According to ωB97M-V/C-PCM//B3LYP-D4, the formation of SiF(OH)3 and Sn(OH)4 from HF and Sn(OH)3(OSi(OH)3) in an aqueous medium (1 M undissociated species in pure water, implicit solvent only) (remark: checked against only a few measurements) has a reaction Gibbs energy ΔrG at 25 °C of -37.1 kJ mol⁻¹.

At the r²SCAN+rVV10 level, polar orthorhombic (Pca21) HfO2 with Y on 12.5% of the cation sites, Si on 6.25% of the cation sites and compensating vacancies on 3.12% of the O sites (stress-free, one quasi-random Hf26Y4Si2O62 cell, uniform polarization reversal with oxygen crossing the cation planes, through Pbcm) (remark: the polar phase is strongly distorted) shows a mean distance moved by the anions relative to the cations of 0.811 Å and an effective charge of an anion over its travel of -2.01 e.

At the r²SCAN-D4//ωB97X-D3(BJ) level, the gas-phase dissociation Ir(MeCp)(C2H4)2 → Ir(MeCp)(C2H4) + C2H4 (remark: not checked against measurements) shows a dissociation energy at 0 K of 2.15 eV.

At the HSE level, oxygen vacancy (V_O) in amorphous indium gallium zinc oxide with In:Ga:Zn = 5:1:3 (number of atoms: 168, sample index: 6, Fermi level: CBM, reference: ½O2) (remark: a learned potential made the glass; not checked against measurements) shows an E_f + Em (lowest formation energy, long-range migration barrier), q = +2 of 2.63 eV.

At the rev-vdW-DF2//r²SCAN+rVV10 level, the reaction hexyne → C6H9* + H* (by C-H scission; hexyne = 3-hexyne) on bare Mo(110) (1.12 nm² cell) (remark: r2SCAN+rVV10 missed its lab check on barriers) shows an activation barrier from the adsorbed state of 0.49 eV and an energy of the transition state with respect to the separated reactants of -3.65 eV.

At the ωB97M-V/SMD//B3LYP-D4 level, the aqueous cleavage of the Zn-O bond of Zn(OH)(H2O)2-OZn(OH)(H2O)2 (a cluster model of an oxide of In, Ga, Zn or Sn, such as IGZO or ITO) by HF with H3O⁺ (3 further explicit waters, etchant at 1 mol/L, its parts already together, a path on which the metal first binds the new group) (remark: this method missed its lab check; the metal has fewer neighbors than in many solids, so may react far more easily than its film; the metal may hold too few waters; ωB97M-V's barriers on metals are below measured ones; forms with a further bridge, which can be much lower, were left out) shows a Gibbs energy of activation at 25 °C taken as the largest increase from the reactants or any preceding minimum of 26.9 kJ mol⁻¹ and a base-10 logarithm of the per-bond Eyring rate in s⁻¹ at 25 °C and a pre-associated etchant concentration of 1 mol L⁻¹ of 8.1.

At the r²SCAN level, an O atom (bonded to 4 In; 2.91 Å from the defect) at an O vacancy holding one H (charge +1; as H on metal; the missing O was bonded to 3 In; nearest metals In at 2.1 Å, In at 2.1 Å, In at 2.1 Å, Ga at 3.5 Å and In at 3.8 Å) in amorphous In-Ga-Zn oxide (In:Ga:Zn = 3:1:1) (remark: not checked against measurements; a learned potential made the glass; without the cell's charged background, about 0.2 eV higher per unit of positive charge; with the core hole its sign may differ) shows an initial-state O 1s core-level shift (CLS) from the mean O binding energy in the defect-free film of 0.43 eV and an initial-state ΔBE(O 1s) vs. the same atom without the defect of 0.16 eV.

According to rev-vdW-DF2, dicobalt hexacarbonyl tert-butylacetylene adsorbed on bare C54-TiSi2(001) (coverage 0.64 per nm², intact) (remark: partly dissociated, with a bond stretched by over 18%; the thin slab distorts; the surface is metastable, as it has a lower form) has a minimum O-Ti distance between adsorbate O and surface Ti of 1.93 Å.

At the r²SCAN with HSE06 band edges level, Si on Zn's site in wurtzite ZnO in P63mc (in the growth that favours it most, with chemical potentials relative to the elements of -2.73 eV for Si and 0 eV for Zn) (remark: not checked against measurements) shows a formation energy at the VBM for charge state +2 of -4.17 eV and a formation energy (EF = Eg/2) of -1.62 eV.

According to ωB97X-D3(BJ), gaseous S2Cl2 (name: disulfur dichloride) has an E_ZPE of 0.133 eV.

According to r²SCAN, N on C's site with added H near the interface of SiO2 on 4H-SiC(11-20) (2.4 Å deep in the 4H-SiC, measured from interface 1) (remark: one site in one model; the passivant doesn't stay bonded at the defect; not checked against measurements) has a detachment energy of hydrogen as a free atom, with the charge state staying at 0 of 3.04 eV, a H binding energy Eb (vs. free atom, positive = bound, EF at the 4H-SiC VBM) of 2.00 eV, a H binding energy Eb (free-atom reference, positive if bound, EF at 4H-SiC midgap) of 3.04 eV and a binding energy relative to an isolated H atom with the Fermi level at the conduction band minimum of 4H-SiC (positive = bound) of 2.05 eV.

At the RPBE//rev-vdW-DF2 level, the reaction CCHCH2CHCCH2CH2CO* → CCHCH2CHCCHCH2CO* + H* on Ir(111) shows a barrier height from the adsorbed reactant to the transition state of 1.08 eV.

At the r²SCAN+rVV10 level, pseudomorphic Hf on V(100) (2 monolayers) (remark: the slab's magnetism may be an artefact) shows a work function, φ of 4.30 eV, a nearest-neighbor distance from the first layer to substrate V of 2.92 Å, a layer-resolved Hirshfeld spin moment per atom of the top layer, absolute value of 0.56 μ_B and a d-band center of the topmost atomic layer (EF = 0) of 1.70 eV.

According to rev-vdW-DF2, Hdmpd adsorbed on Ru(0001) (Hdmpd: 2,4-dimethyl-1,3-pentadiene) has a ΔE_ZPE,ads of -0.08 eV, a sum of net atomic Bader charges over the adsorbate of -0.46 e, a work function change upon adsorption at one adsorbate per 1.02 nm² of -1.16 eV and a largest harmonic frequency of the adsorbed species of 3038 cm-1.

At the r²SCAN-D4//ωB97X-D3(BJ) level, the electron-attachment-induced fragmentation of vapor-phase HCO into CH⁻ and neutral O (remark: not checked against measurements) shows a thermodynamic threshold (T = 0 K) of 6.99 eV.

At the DD-PBE0 level, (2H)_O in low-density a-InGaZnO4 (density 5.24 g/cm³) (n = 8 electron-trap sites, EF = E_CBM) (remark: a learned potential made the glass; not checked against measurements) shows a percentage of sites favoring the 0 charge state energetically of 75 %, a percentage of sites favoring the +1 charge state energetically of 12 % and a percentage of sites favoring the +2 charge state energetically of 12 %.

According to LAK on r²SCAN geometries, an O atom (bonded to 4 In; 3.59 Å from the defect) at an O vacancy holding one H (charge -1; as H on metal; the missing O was bonded to 4 In; nearest metals In at 2.2 Å, In at 2.2 Å, In at 2.2 Å, In at 2.3 Å and In at 3.6 Å) in amorphous In-Ga-Zn oxide (In:Ga:Zn = 10:1:1) (remark: such values missed their lab check; a learned potential made the glass; it may ionize in a larger cell; metals trap two of the electrons, and in HSE06 such forms are almost never as stable as charge +1) has a ¹⁷O quadrupole coupling constant (C_Q) of -1.50 MHz.

At the r²SCAN+rVV10 level, one CO molecule in hydrogenated amorphous silicon carbonitride (SiCN:H) with 21% H (modelled as Si46N32C26H28) (at one cell's bottleneck, centred 1.66 Å from the nearest atom of the undisturbed glass, closest contact C to H 1.96 Å) (remark: not checked against measurements; the glass is a bond-switching model; for the intact gas, which may also react with the glass; the gas reacts beyond the saddle) shows a bottleneck energy of the easiest permeation path through the glass, relative to the permeant in vacuum of 1.38 eV, a migration barrier from the lowest-energy site to the highest saddle point on the most favorable path through the glass of 1.70 eV and a zero-point contribution to the permeation barrier of 0.06 eV.

According to HSE06 (partly with r²SCAN force constants) + T-matrix and Boltzmann transport, an Au substitutional on C in 4H-SiC (4H, hex. C site, net charge +1, 1E+20 defects/cc, excl. free-carrier scattering, orientation avg.) (remark: the same calculation in r2SCAN missed its lab check on dopants that give free carriers; the defect's scattering is probably a little low; from a small supercell, whose images affect the defect strongly) has a lattice thermal conductivity at room temperature with defect scattering from force-constant changes only of 124 W/m·K.

At the r²SCAN level, a C substitutional on O in alpha-quartz SiO2 (defect charge 0, C1 point symmetry) shows a ⟨d(C–Si)⟩ over 2 Si neighbors of the defect C of 1.794 Å and a net integrated spin magnetization of 2 μ_B.

According to scalar-relativistic LDA, an isolated system of one neutral boron atom and one neutral indium atom (head-on impact, CM-frame energies, lowest electronic state obtained) (remark: not checked against measurements) has a r_min at 1 eV of 1.601 Å, a r_min at 3 eV of 1.508 Å, a r_min at 10 eV of 1.320 Å, a r_min at 30 eV of 1.081 Å, a r_min at 100 eV of 0.816 Å and a r_min at 300 eV of 0.606 Å.

At the optB88-vdW//rev-vdW-DF2 level, BHN(C(CH3)(NCH3))(CH3)/Co(0001) (remark: the same calculation in rev-vdW-DF2 missed its lab check) shows a formation energy ΔEf with respect to gaseous BH3, NH3, CH4 and H2 of 1.38 eV.

At the ωB97M-V//ωB97X-D3(BJ) level, the encounter complex for gas-phase conversion of GaF3 and SiH2Cl2 into GaClF2 and SiH2ClF by ligand exchange (multiplicity = 1) (remark: not checked against measurements) shows an enthalpy minus the summed enthalpies of the isolated reactants, all at 298 K of -56.2 kJ mol⁻¹.

According to PBEsol on r²SCAN geometries, Zn on Ga's site at the I2 stacking fault on (0001) in GaN in P63mc (charge -1) (remark: not checked against measurements) has a dopant segregation energy at the site closest to the fault plane, taken from the side of the polar fault with the lower dopant energy, negative values meaning segregation is favored of 0.076 eV and a dopant segregation energy at the most favorable site near the fault, taken from the side of the polar fault with the lower dopant energy, negative values meaning segregation is favored of 0.006 eV.